First-principles data

1. bare molybdenum(110), reaction HCOOH → O2CH* + H* (by O-H scission), supercell area 1.12 nm², p_gas = 10 Pa: transition-state theory on rev-vdW-DF2//r2SCAN+rVV10 (remark: this method missed its lab check on sticking probabilities; with estimated vibrations) decadic logarithm of the rate coefficient in s⁻¹ for reaction out of the adsorbed state at 250 °C 9.0
2. methylated amorphous SiO2 with 2.8 Si-CH3/nm² and 1.4 OH/nm² (model of SiOCH), reaction O-H* + Ru(EtCp)2 → O-Ru(EtCp)* + EtCpH (Ru(EtCp)2 = bis(ethylcyclopentadienyl)ruthenium) at a full inhibitor layer of (dimethylamino)dimethyl(3,3,3-trifluoropropyl)silane (bound by SiMe2(C2H4CF3)(NMe2) + H* → SiC5H10F3* + C2H7N; 0.7 per nm²), in-plane cell area 1.45 nm²: r2SCAN+rVV10 (remark: not checked against measurements; includes a rearrangement of the surface; one patch of a glass that a learned potential made; the slab may have a lower form) reaction energy from the separated reactants to the adsorbed products 1.01 eV, overall reaction energy, separated reactants to separated products 2.49 eV
3. Ru(0001)-(2×2) with 0.25 ML of O in hcp sites, surface Ru atom (bonded to 9 Ru, and to 2 C of the adsorbate; 1.1 Å below the adsorbate-free surface's top heavy atom) beside intact adsorbed thiophene, adsorbate coverage of 0.99 per nm²: r2SCAN+rVV10 (remark: partly dissociated, with a bond stretched by over 18%; a bond of the surface opens) Ru-Ru bond length (min) 2.58 Å, max. Ru-Ru bond distance 2.82 Å, minimum substrate–adsorbate bond length d(Ru–C) 2.17 Å, largest Ru(surface)–C(adsorbate) bond distance 2.36 Å
4. gas-phase dissociative ionization e⁻ + IrCp(thf) → Ir(thf) + Cp⁺ + 2 e⁻, thf: tetrahydrofuran: r2SCAN-D4//ωB97X-D3(BJ) (remark: not checked against measurements; includes a large, rough spin-orbit shift; a ground state's spin is unsure) thermodynamic threshold (T = 0 K) 11.72 eV